First-principles data

According to r2SCAN with HSE06 band edges, substitutional Sr on the Ag site (Sr<sub>Ag</sub>) in AgS<sub>3</sub>Ta (Cmcm, No. 63) has a donor level (0/+1) above E<sub>v</sub> of 0.36 eV and a donor level (0/+1) below E<sub>c</sub> of 0.03 eV.
At the r²SCAN level, V2Se3 (P21/m) shows a formation energy of -0.99 eV per atom.
At the r²SCAN level, the Cl-C pair (Cl<sub>O</sub>–C<sub>O</sub>) in monoclinic O<sub>2</sub>Zr (P2<sub>1</sub>/c, No. 14) (remark: a level of C_O–Cl_O may be missing) shows a metastable transition level (+5/+6) above E<sub>v</sub> of 1.32 eV, a metastable transition level (+4/+5) above E<sub>v</sub> of 1.62 eV, a metastable triple donor level (+2/+3) above E<sub>v</sub> of 1.97 eV, a metastable double donor level (+1/+2) above E<sub>v</sub> of 2.29 eV, a metastable donor level (0/+1) above E<sub>v</sub> of 2.11 eV and a metastable acceptor level (−1/0) above E<sub>v</sub> of 2.06 eV.
At the r2SCAN+rVV10 level, I<sub>3</sub>O<sub>9</sub>Sc (R-3, No. 148) shows a ΔE<sub>hull</sub> of 0.0 meV/atom, a cohesive energy (E<sub>coh</sub>) of 3.70 eV per atom, a crystallographic density D<sub>x</sub> of 4.99 g/cc and an energy of formation including the spin-orbit interaction of -1.050 eV per atom.
At the r2SCAN+rVV10 with HSE06 band edges level, the Se vacancy (V<sub>Se</sub>) in ordered W<sub>0.5</sub>Mo<sub>0.5</sub>Se<sub>2</sub> (P-6m2, No. 187) (2i site at (2/3, 1/3, 0.37), under the growth conditions most favorable for the defect) shows a formation energy with the Fermi level at midgap of 2.16 eV.
According to r²SCAN, MnO<sub>8</sub>TaV<sub>2</sub> (Cmmm, No. 65) has a ΔE<sub>hull</sub> of 37 meV/atom, a cohesive energy (E<sub>coh</sub>) of 6.24 eV per atom, a crystallographic density D<sub>x</sub> of 6.23 g/cc and an energy of formation including the spin-orbit interaction of -2.636 eV per atom.
At the r²SCAN level, BaNd<sub>2</sub>O<sub>5</sub>Pt (101) (P4/mbm, No. 127) (Nd-terminated, with 2 O beneath) shows a shift of the outer Nd atoms toward the vacuum, relative to the slab midplane of -0.25 Å.
According to HSE06, Be vacancy in Be2PN3 (Cmc21) has a double acceptor level (−2/−1) above E<sub>v</sub> of 2.19 eV and a double acceptor level (−2/−1) below E<sub>c</sub> of 4.14 eV.
According to r2SCAN+rVV10, PuIBr (C2/m) has a shortest Pu–Br distance of 2.95 Å and a shortest Pu–I distance of 3.15 Å.
According to r2SCAN+U, Mg<sub>2</sub>NiO<sub>8</sub>Ta<sub>2</sub> (001) (C2/c, No. 15) (terminated by a half layer of O, with O, a half layer of O and O beneath, from the bulk band edges) has a valence band maximum below the vacuum level of 7.18 eV.
At the HSE06 level, a random alloy of Ge0.867Mg0.133Te (R3m) shows a calculated E<sub>gap</sub> of 1.07 eV.
At the HSE06 level, interstitial Br (Br<sub>i</sub>) diffusion in ordered zinc-blende Si<sub>0.5</sub>Ge<sub>0.5</sub> (q=+1) (remark: At the highest saddle the closed shell isn't the lowest electronic state; not checked against measurements) shows a three-dimensional diffusion barrier of 1.99 eV.
At the r2SCAN with HSE06 band edges level, a native Se interstitial (Se<sub>i</sub>) in ordered Cd<sub>0.2</sub>Zn<sub>0.8</sub>Se (I-4m2, No. 119) (under the most favorable growth conditions for the defect) shows a formation energy (charge +2, Fermi level at VBM) of 1.87 eV, a formation energy (charge +1, Fermi level at VBM) of 1.36 eV, a formation energy (charge 0, Fermi level at VBM) of 1.62 eV and a formation energy (charge -2, Fermi level at VBM) of 6.79 eV.
At the HSE06 level, As<sub>2</sub>CuGa<sub>3</sub>Te<sub>2</sub> (001) (P-4m2, No. 115) (terminated by a half layer of Cu, with Te beneath, from the bulk band edges) shows a valence band maximum below the vacuum level of 4.79 eV.
According to r²SCAN, Ru<sub>2</sub>Y<sub>5</sub> (001) (C2/c, No. 15) (Ru-terminated, with Y beneath) has an E<sub>vac</sub> − E<sub>F</sub> of 3.21 eV.
According to r²SCAN, CuGe<sub>2</sub>Hf (100) (P4/nmm, No. 129) (CuGe2Hf-terminated, with CuGe2Hf beneath) has an E<sub>vac</sub> − E<sub>F</sub> of 4.48 eV.
According to r2SCAN+rVV10 with HSE06 band edges, substitutional N on the Se site (N<sub>Se</sub>) in BaSe<sub>2</sub> (C2/c, No. 15) (under the most favorable growth conditions for the defect) has a formation energy with the Fermi level at midgap of 4.12 eV.
At the r2SCAN+rVV10 level, a neutral missing Cu atom (V_{Cu}) in copper mercury tin telluride (Cu₂HgSnTe₄) (I4̄2m) (Cu-rich) shows an unrelaxed E<sub>form</sub> of 0.44 eV and a change in total magnetic moment of 0.0 μB.
At the r2SCAN+rVV10 level, BrGdI<sub>2</sub> (C2/m, No. 12) shows an atomic volume of 41.4 Å^3/atom.
According to r2SCAN+rVV10, Cl<sub>6</sub>GaU (C2/m, No. 12) has an energy per unit area required to peel a layer from the bulk of 11.1 meV/Å², an exfoliation energy of 62 meV/atom and an ionisation energy of the monolayer of 7.05 eV.
At the r2SCAN+U level, O<sub>9</sub>SrV<sub>4</sub> (001) (P4/n, No. 85) (Sr-terminated, with 4 O and 4 V beneath) shows an unoccupied surface-state position below the conduction band edge of 0.36 eV and a directionally averaged tensile surface stress of 0.1 N/m.
At the r²SCAN level, a small electron polaron in ordered ZnSe<sub>0.5</sub>S<sub>0.5</sub> (P-4m2, No. 115) (remark: no self-trapped carrier was found) shows an energy gain of the trapped state over the delocalized state of 0.00 eV.
At the r²SCAN level, Ag<sub>2</sub>GeInSr (001) (Imm2, No. 44) (Sr-terminated, with Ge beneath and, on the other side, Ag-terminated, with In beneath) shows a mean surface excess energy per unit area of 0.80 J/m2 and an average isotropic surface stress (positive = tensile) of 0.4 N/m.
According to r²SCAN, the Mg-In pair (Mg<sub>Hf</sub>–In<sub>Hf</sub>) in baddeleyite-type HfO<sub>2</sub> has a ΔE relative to the closest pair (lowest found, q = -3, d = 4.54 Å) of -0.07 eV.